compound & space group & system & theory & remark & result \\
\hline
amorphous In-Ga-Zn-O (In:Ga:Zn = 1:1:4) & - & Zn atom (bonded to 4 O; 2.53 Å from the defect) at interstitial H (charge -1; as a hydroxyl; nearest metals Zn at 2.3 Å, Zn at 2.5 Å, Zn at 2.5 Å, Zn at 2.6 Å and Ga at 2.9 Å) & LAK on r2SCAN geometries & such values missed their lab check; a learned potential made the glass; it may ionize in a larger cell; metals trap two of the electrons, and in HSE06 such forms are almost never as stable as charge +1; includes a lasting rearrangement of the glass & quadrupole coupling C_Q of ⁶⁷Zn 27.0 MHz \\
GaN (gallium nitride) & - & zinc-on-gallium substitution complexed with a gallium-site vacancy (Zn_Ga–V_Ga), net spin moment: 2 μB for charge 0, 3 μB for charge -1, metastable defect configuration for charge 0 & DD-r2SCAN & the same atoms are lower as another defect; may be a broken-symmetry spin state; the spin is unsure; the carrier changes its orbital on the way; from an extrapolated curve; such barriers missed their lab check, and real ones can be far lower & classical capture barrier from the configuration-coordinate curves (hole capture at charge -1) 0.26 eV \\
LaF3(0001) slab & - & reaction La(acnac)* + F* + Hacnac(g) → La(acnac)2* + HF(g) (acnac = 4-iminopent-2-en-2-olate) at a top La atom (originally bonded to 9 F), 1.33 nm² surface cell & r2SCAN+rVV10 & not checked against measurements; a state may be metastable & reaction energy of the ligand's uptake 0.53 eV \\
adsorbed Mo monomer on a pseudomorphic Co double layer on Rh(111) & - & - & transition-state theory on PBEsol & not checked against measurements; a lower route may have been missed; it's partly embedded in the top layer; functionals disagree on its spin; the added element's arrangement is assumed & rate per path of hopping in the easiest direction (25 °C) 19 s⁻¹; rate per path of hopping in the easiest direction (100 °C) 3500 s⁻¹; rate per path of hopping in the easiest direction (250 °C) 1.4e+06 s⁻¹; rate per path of hopping in the easiest direction (400 °C) 3.8e+07 s⁻¹ \\
amorphous indium zinc oxide with an atomic In:Zn ratio of 1:5 & - & Zn atom (with a share of the trapped electrons; neighbours O at 1.93, 1.98 and 2.07 Å; nearest metal Zn at 2.43 Å; 1.5 Å from the defect) at an O vacancy (charge 0; the missing O was bonded to 1 In and 3 Zn; nearest metals Zn at 1.3 Å, Zn at 1.5 Å, Zn at 2.1 Å, In at 2.6 Å and In at 3.4 Å) & HSE06 on r2SCAN geometries & such values missed their lab check; a learned potential made the glass; includes a lasting rearrangement of the glass & quadrupole coupling C_Q of ⁶⁷Zn -14.4 MHz; field-gradient asymmetry η 0.82 \\
cubic GaSb (gallium antimonide) & F-43m & S_Sb at the Sb core of the 30° Shockley partial dislocation, Burgers vector 1/6⟨112⟩, line along ⟨110⟩, glide plane (111), core structure: glide set, with its core atoms paired along the line, one defect per 17.3 Å of line & r2SCAN & - & distance from S to its nearest atom (at the core, charge -1) 2.37 Å; Löwdin charge of S (at the core, charge -1) -0.20 e; distance of its best site from the core's centre (charge -1) 1.2 Å; excess Voronoi volume of its best site in the clean core (charge -1) 8.0 % \\
GaN:Cl (P63mc, [Cl] = 1.2×10²¹ cm⁻³, 2.78% of N sites) & - & periodically repeated neutral dopants, lattice constants fixed at the undoped r2SCAN values, no SOC & r2SCAN & not checked against measurements & Fermi level above the conduction band edge (undoped host with as many electrons in rigid bands) 1.797 eV; density of states at the Fermi level (undoped host with as many electrons in rigid bands) 3.4e+21 per eV per cm³ \\
amorphous In-Ga-Zn-O (In:Ga:Zn = 3:2:1) & - & Zn atom (bonded to 4 O at 1.94 to 2.24 Å), undefected host, quenched structure no. 4 & r2SCAN with semicore states & such values missed their lab check; a learned potential made the glass & quadrupole coupling C_Q of ⁶⁷Zn 18.3 MHz \\
gas-phase dissociation YCl2(OtBu) → YCl2 + OtBu & - & - & B2GP-PLYP-D3(BJ)//ωB97X-D3(BJ) & not checked against measurements & bond dissociation energy at 0 K 5.20 eV \\
PCH3(ads) → CH3(ads) + P(ads) on Al/Cu-terminated θ-CuAl2(101) & - & - & RPBE//rev-vdW-DF2 & not checked against measurements & reaction energy (each species adsorbed separately) -0.04 eV \\
thermal ALD of Ir on Ir(100) from Ir(hfac)(CO)2, then N2H4 & - & doses: 10 Pa for 2 s then 100 Pa for 10 s, with 5 s purges, hfac: hexafluoroacetylacetonate & a mean-field microkinetic model on RPBE//rev-vdW-DF2 (worse than guessing on published processes) & this model missed its lab check; the model has no sink for the precursor's carbon, so any that stays limits growth; no sign that the precursor is stable & highest temperature of the ALD window (scanned from 50 to 400 °C) 400 °C \\
Mo(110)-(2×1)-O with O in threefold hollows at half-monolayer coverage & - & band of the rock of CH3 bonded to N (the 2nd highest in wavenumber of 4 such; one mode per cell) at the reacting site after the step SiMe3(NMe2) → SiMe3* + NMe2*, cell area 1.1 nm² & PBEsol & not checked against measurements; the product may have lower forms & infrared intensity (per cell, field normal to the surface) 0.9 km/mol \\
BPSG with an atomic ratio B:P:Si = 3:2:14 (modeled as Si28B6P4O75) & - & reaction Si-O + HBr → Si-Br + H-O of one molecule with one Si-O bond, one bond selected for low product energy, r = 1.6 Å, CN(attacked Si) = 4 O, CN(leaving O) = 1 B + 1 Si, angle at the leaving atom 140° & PBE0-D3(BJ) on r2SCAN+rVV10 geometries & the same calculation in r2SCAN+rVV10 missed its lab check on reaction energies; the glass is a bond-switching model & reaction energy (from the free gas and the empty glass, negative if favourable) -0.22 eV \\
(101)-oriented α-cristobalite SiO2 with a single-silanol surface concentration of 4.9 × 10¹⁴ cm⁻² & - & Hf atom (in C8H19HfN2O2; bonded to 2 N and 2 O, and to 2 O of the surface) of the adsorbed product of the step O-Hf(NEtMe)3* + AcOH → O-Hf(NEtMe)2(OAc)* + HNEtMe (earlier: Hf(NEtMe)4 binds at O-H and loses NEtMe as HNEtMe), at a coverage of 0.61/nm² & r2SCAN+rVV10 & the product may have lower forms & height above the adsorbate-free surface's top heavy atom 1.4 Å \\
F-terminated Si(100)-(2×1) (one F per dimer atom) & - & etch step (*Si)2SiF2 + Cl2(g) → (*Si)SiClF2 + *SiCl (Cl2 breaking the Si-Si back bond; once the site has reacted with 1 F2), 1.18 nm² surface cell & r2SCAN+rVV10 & the molecule's second half may instead land elsewhere or escape & zero-point correction to the reaction energy (from the separated reactants to the product) 0.05 eV \\
4H-SiC & P63mc & Mg on Si's site next to S on C's site, 4H polytype, charge +1, spin 1/2, on the quasi-cubic site of C and the quasi-cubic site of Si, about C1 symmetry, nucleus: Si with 4 C at 1.85 to 1.90 Å, 1.85 Å from the atom with the most spin & PBEsol on HSE06 geometries & the isotropic part lacks core polarization & isotropic ²⁹Si hyperfine coupling a 14.4 MHz; axial ²⁹Si hyperfine coupling b (A∥ = a + 2b) 0.13 MHz \\